Simulation summary

We ran HISS+SOC on Ge5Si3Sn2 [R3m, rhombohedral] and found that its calculated E_g (direct) is 0.401 eV.
When intermetallic Ti2ZrNi [P4/mmm, tetragonal] is calculated with HSE, the lowest zone-center optical phonon frequency (negative if imaginary) is 118.0 1/cm.